Simulation summary

r²SCAN with HSE06 band edges predicts that Ti_i in BaTi2O5 (Pnma, #62) (remark: further charges may be stable) has a unpaired electrons (charge +4) of 0.00 and a unpaired electrons (charge +3) of 1.
r²SCAN with HSE06 band edges gives O_i in Cd3(AsO4)2 (P21/c, #14) a unpaired electrons (charge +2) of 0.00, a unpaired electrons (charge +1) of 1, a unpaired electrons (charge 0) of 0.00, a unpaired electrons (charge -1) of 1 and a unpaired electrons (charge -2) of 0.00.
r²SCAN with HSE06 band edges predicts that V_C in SiC (P63mc, #186) (2a position with (x, y, z) = (0, 0, 0.17)) (remark: further charges may be stable) has a unpaired electrons (charge +2) of 0.00, a unpaired electrons (charge +1) of 1, a unpaired electrons (charge 0) of 0.00 and a unpaired electrons (charge -1) of 1.
r²SCAN+rVV10 with HSE06 band edges gives C_O in orthorhombic V2O5 (Pmmn, #59) (2a position with (x, y, z) = (0.25, 0.25, 0.01)) (remark: further charges may be stable) a unpaired electrons (charge +4) of 0.00 and a unpaired electrons (charge +3) of 1.
r²SCAN with HSE06 band edges gives As_O in HfO2 (Pca21, #29) (4a position with (x, y, z) = (0.13, 0.43, 0.36)) (remark: further charges may be stable) a unpaired electrons (charge +3) of 0.00, a unpaired electrons (charge +1) of 0.00, a unpaired electrons (charge 0) of 1 and a unpaired electrons (charge -1) of 0.00.
r²SCAN with HSE06 band edges gives a vanadium-on-Mg substitution in Mg2AsN3 (Cmc21, #36) a unpaired electrons (charge +3) of 0.00, a unpaired electrons (charge +2) of 1, a unpaired electrons (charge +1) of 2 and a unpaired electrons (charge 0) of 3.
r²SCAN with HSE06 band edges predicts that C vacancy in Sc4C3 (I-43d) (remark: further charges may be stable) has a unpaired electrons (charge +2) of 0.00, a unpaired electrons (charge +1) of 1 and a unpaired electrons (charge 0) of 0.00.
r²SCAN with HSE06 band edges gives Cu on Mg's site in Mg2C (Fm-3m) (remark: further charges may be stable) a unpaired electrons (charge 0) of 1 and a unpaired electrons (charge -1) of 0.00.